Computed values

Within rev-vdW-DF2, MoO2Cl2 adsorbed on the Si-terminated Mo3Si(110) surface pre-covered by 16.3 O nm⁻² (supercell area of 1.35 nm²) (remark: this method missed its lab check on clean surfaces; the surface itself rearranges; the layer rearranges into a higher form than its reference, and a lower one may exist; an adsorbed state may be short-lived; it may split as it lands; the layer has a lower arrangement that the search missed; the search may have missed a lower arrangement of the layer; may include a further rebuilding of the surface) is found to have an adsorption energy, with more negative values meaning stronger binding of -2.84 eV.
NF3 adsorbed on Si(100)-(2×1), with one F on each dimer atom (coverage 0.85 per nm², intact) was studied in r2SCAN+rVV10 (remark: not checked against measurements; at best metastable, as a reacted form is lower in r2SCAN+rVV10), where its Ead (negative values indicate attraction to the surface) equals -0.27 eV.
Within r2SCAN+rVV10//rev-vdW-DF2, HCHO adsorbed on Mo(110) precovered with 1.8 CH2CHCHCH2 per nm² (1.12 nm² cell) (remark: the same calculation in rev-vdW-DF2 missed its lab check on clean surfaces; the layer has a lower arrangement that the search missed) is found to have an adsorption energy, with more negative values meaning stronger binding of -2.72 eV and a change in E_ads with respect to the pristine surface (positive = less strongly bound) of -0.04 eV.
SiH3(NEt2) adsorbed on bare monoclinic ZrO2(-111) (adsorbed as the whole molecule, 0.75 per square nanometre) was studied in rev-vdW-DF2//r2SCAN+rVV10 (remark: not checked against measurements), where its Ead (negative values indicate attraction to the surface) equals -1.38 eV.
Within rev-vdW-DF2, AlH2(CH3)(ads) on RuAl(110) with Al/Ru termination (remark: this method missed its lab check; a bond is so stretched that an adsorbate may be little more than its pieces) is found to have an adsorption energy, with more negative values meaning stronger binding of -3.94 eV and a ΔEf (vs. Al(s), CH4(g), H2(g)) of -2.36 eV.
chd adsorbed on Ir(111) precovered with 1.9 (MeCp) per nm² (1.61 nm² cell, chd: 1,3-cyclohexadiene) was studied in rev-vdW-DF2 (remark: this method missed its lab check on clean surfaces), where its adsorption energy, with more negative values meaning stronger binding equals -2.17 eV.
Within rev-vdW-DF2//r2SCAN+rVV10, HfCp(NMe2)3 adsorbed on bare monoclinic HfO2(001) (coverage 0.95 per nm², intact) (remark: not checked against measurements; partly dissociated, with a bond stretched by over 18%; the surface is metastable, as it has a lower form; a bond of the surface opens) is found to have an Ead (negative values indicate attraction to the surface) of -3.29 eV.
Within optB88-vdW//rev-vdW-DF2, N2H4 on Ru(0001) with 1.9 preadsorbed MeCp ligands per nm² (supercell area of 1.59 nm²) (remark: the same calculation in rev-vdW-DF2 missed its lab check on clean surfaces) is found to have an adsorption energy, with more negative values meaning stronger binding of -1.15 eV.
Within optB88-vdW//rev-vdW-DF2, SiH3CH3 on the Si-terminated (112) surface of tetragonal WSi2 bearing 4.8 CH3 species per nm² (supercell area of 1.24 nm²) (remark: the same calculation in rev-vdW-DF2 missed its lab check on clean surfaces) is found to have an adsorption energy, with more negative values meaning stronger binding of -0.31 eV and a change in E_ads with respect to the pristine surface (positive = less strongly bound) of 0.07 eV.
Within r2SCAN+rVV10, WF6 adsorbed on InP(100)-(2×2), ending in P dimers with one H each (adsorbed as the whole molecule, 0.72 per square nanometre) (remark: not checked against measurements) is found to have an Ead (negative values indicate attraction to the surface) of -0.61 eV.
CoCp(CO)2 adsorbed on Si-terminated CoSi2(111) precovered with 8.1 H per nm² (1.49 nm² cell) was studied in rev-vdW-DF2 (remark: this method missed its lab check on clean surfaces; the layer has a lower arrangement that the search missed), where its adsorption energy, with more negative values meaning stronger binding equals -1.39 eV.